Computed values

tetragonal Li₂LaV₂O₆ [No. 123] by r²SCAN → net magnetic moment μ 0.0 μB per atom
monoclinic LiGeSe [No. 15] by r2SCAN+rVV10 → net magnetic moment μ 0.0 μB per atom
triclinic ScNbSe₄ [No. 1] by r2SCAN+rVV10 (remark: the magnetic order is undecided) → net magnetic moment μ 0.2 μB per atom
cubic MgSc₂O₄ [No. 227] by r²SCAN → net magnetic moment μ 0.0 μB per atom
tetragonal Sc₂Co₄SnGe [No. 123] by PBEsol → net magnetic moment μ 0.3 μB per atom
monoclinic CdFe₂Te₄ [No. 4] by r²SCAN → net magnetic moment μ 0.0 μB per atom
rhombohedral NiCr₂ZrO₆ [No. 146] by r2SCAN+U → net magnetic moment μ 0.4 μB per atom
monoclinic AuRhGe₂S₆ [No. 6] by r2SCAN+rVV10 → net magnetic moment μ 0.0 μB per atom
Th3Mo2Os5 [P-6m2] by r²SCAN → net magnetic moment μ 0.0 μB per atom
monoclinic La₂SnO₄ [No. 4] by r2SCAN+rVV10 → net magnetic moment μ 0.0 μB per atom
triclinic Sr₂CaAlWN₅ [No. 1] by r²SCAN → net magnetic moment μ 0.0 μB per atom
Cr2CoGa [P3m1] by r²SCAN → net magnetic moment μ 0.1 μB per atom
Ti3BO [Pnma] by PBEsol → net magnetic moment μ 0.0 μB per atom
orthorhombic MoFeSi [No. 63] by r²SCAN → net magnetic moment μ 0.0 μB per atom
rhombohedral BeWN₂ [No. 160] by r²SCAN → net magnetic moment μ 0.0 μB per atom
orthorhombic InTiIrO₅ [No. 33] by r2SCAN+U → net magnetic moment μ 0.0 μB per atom
orthorhombic Ca₂CuIn [No. 69] by r²SCAN → net magnetic moment μ 0.0 μB per atom
tetragonal calcium nitride [No. 87] by r²SCAN → net magnetic moment μ 0.0 μB per atom
SF2 [P42/mnm] by r²SCAN → net magnetic moment μ 0.0 μB per atom
orthorhombic BaZrP₂ [No. 62] by r²SCAN → net magnetic moment μ 0.0 μB per atom
Sr4SiSe2 [Amm2] by r²SCAN → net magnetic moment μ 0.0 μB per atom
triclinic Ba₅NiO₂ [No. 2] by r²SCAN (remark: the magnetic order is undecided) → net magnetic moment μ 0.0 μB per atom
rhombohedral Ti₄FeNi₃Pb₃Bi [No. 160] by r²SCAN → net magnetic moment μ 0.0 μB per atom
tetragonal LaCoGe [No. 109] by r²SCAN → net magnetic moment μ 0.0 μB per atom